{"compound": "a Ga vacancy near the interface of pseudomorphic In0.5Ga0.5As on InP(001)", "system": "5.2 Å into the In0.5Ga0.5As from interface 1, at a site bonded to 4 As", "method": "HSE06 hybrid DFT", "remark": "one site in one model; the defect moves or rebonds away from this site", "net spin moment (charge state +1) [μB]": 0.00, "shortest distance across the vacancy, As-As (charge state +1) [Å]": 2.48}
{"compound": "(V_O + N) near the interface of monolayer WSe2 with an overlying amorphous Al2O3 film", "system": "1.7 Å deep in a-Al2O3, measured from interface 1", "method": "HSE06+D3(BJ)", "remark": "one site in one model", "net spin moment (charge state 0) [μB]": 1, "length of the N atom's shortest bond, to Al (charge state 0) [Å]": 1.823, "intrinsic atomic orbital (IAO) charge of the N atom (charge state 0) [e]": -0.76, "largest Hirshfeld spin of one atom, on N (charge state 0) [μB]": 0.74}
{"compound": "near-interfacial Si-site C in the SiO2/4H-SiC(11-20) system", "system": "in 4H-SiC at 0.9 Å from interface 1, a (3C, 1O)-coordinated site", "method": "HSE06 hybrid DFT", "remark": "one site in one model", "net spin moment (charge state -2) [μB]": 0.00, "length of the C atom's shortest bond, to C (charge state -2) [Å]": 1.567, "intrinsic atomic orbital (IAO) charge of the C atom (charge state -2) [e]": -0.26}
{"compound": "N vacancy near the interface of SiO2 on the polar faces of Al0.25Ga0.75N", "system": "Al0.25Ga0.75N (000-1) N-face against SiO2, interface 2, 3.2 Å into Al0.25Ga0.75N, site bonded to 2 Al + 2 Ga", "method": "HSE06 hybrid DFT", "remark": "one site in one model", "net spin moment (charge state 0) [μB]": 1, "shortest distance across the vacancy, Al-Ga (charge state 0) [Å]": 2.89, "largest Hirshfeld spin of one atom, on Ga (charge state 0) [μB]": 0.21}
{"compound": "P/1H-WS2 (one P atom, free-standing monolayer, one top-side V_S)", "system": "where it ends up when dropped from above", "method": "HSE06-D3(BJ) on r2SCAN+rVV10 geometries", "net spin moment [μB]": 1, "calculated gap between the filled and empty levels at Γ (in a periodic sheet of 80 atoms) [eV]": 0.44}
{"compound": "silver interstitial near the heterointerface of an amorphous HfO2 film on amorphous InGaZn4O7", "system": "in a-InGaZn4O7, 3.7 Å from interface 2, nearest neighbours 4 O (q = +5) and 3 O + 3 Zn (q = +1)", "method": "HSE06 hybrid DFT", "remark": "one site in one model; the defect moves or rebonds away from this site; its depth differs with its charge", "net spin moment (charge state +2) [μB]": 1, "length of the Ag atom's shortest bond, to O (charge state +2) [Å]": 2.077, "intrinsic atomic orbital (IAO) charge of the Ag atom (charge state +2) [e]": 1.06, "largest Hirshfeld spin of one atom, on Ag (charge state +2) [μB]": 0.47}
{"compound": "O vacancy near the interface of amorphous Al2O3 on bixbyite In2O3(001)", "system": "1.1 Å from interface 2 in a-Al2O3, coordinated by 3 Al and 1 In", "method": "HSE06 hybrid DFT", "remark": "one site in one model; a charge may be bound only by the small cell", "net spin moment (charge state +1) [μB]": 1, "shortest distance across the vacancy, Al-Al (charge state +1) [Å]": 3.22, "largest Hirshfeld spin of one atom, on In (charge state +1) [μB]": 0.30}
{"compound": "O vacancy with added F near the interface of monoclinic HfO2(001) on amorphous SiO2", "system": "z = 0.2 Å into m-HfO2, with z = 0 at interface 1", "method": "HSE06 hybrid DFT", "remark": "one site in one model; the defect moves or rebonds away from this site", "net spin moment (charge state 0) [μB]": 1, "length of the F atom's shortest bond, to Hf (charge state 0) [Å]": 2.067, "intrinsic atomic orbital (IAO) charge of the F atom (charge state 0) [e]": -0.47, "largest Hirshfeld spin of one atom, on Si (charge state 0) [μB]": 0.62}
{"compound": "an N vacancy with added F near the interface of Si3N4 on the polar faces of GaN", "system": "5.1 Å into the amorphous Si3N4 from interface 1, the Ga face, (0001), of GaN against Si3N4", "method": "HSE06 hybrid DFT", "remark": "one site in one model", "net spin moment (charge state 0) [μB]": 0.00, "length of the F atom's shortest bond, to Si (charge state 0) [Å]": 1.605, "intrinsic atomic orbital (IAO) charge of the F atom (charge state 0) [e]": -0.55}
{"compound": "Fe on Zr's site in free-standing monolayer 1T-ZrSe2", "method": "HSE06 hybrid DFT", "remark": "such sites, shapes and spins missed their lab check", "net spin moment (charge -1) [μB]": 5, "distance from the Fe atom to its nearest neighbour, Se (charge -1) [Å]": 2.63, "Bader charge of the Fe atom (charge -1) [e]": 1.24, "net spin moment (charge -2) [μB]": 4, "distance from the Fe atom to its nearest neighbour, Se (charge -2) [Å]": 2.67, "Bader charge of the Fe atom (charge -2) [e]": 1.07}
{"compound": "Ta substituting for Hf next to a S vacancy in free-standing monolayer 1T-HfS2", "method": "HSE06 hybrid DFT", "remark": "the spin is unsure; such sites, shapes and spins missed their lab check", "net spin moment (charge -1) [μB]": 0.0}
{"compound": "Ag on Mo's site in free-standing monolayer 2H-MoSe2", "method": "HSE06 hybrid DFT", "remark": "such sites, shapes and spins missed their lab check", "net spin moment (charge -1) [μB]": 4, "distance from the Ag atom to its nearest neighbour, Se (charge -1) [Å]": 2.59, "Bader charge of the Ag atom (charge -1) [e]": 0.33, "distance from the Ag atom to its nearest neighbour, Se (charge -2) [Å]": 2.57, "Bader charge of the Ag atom (charge -2) [e]": 0.33}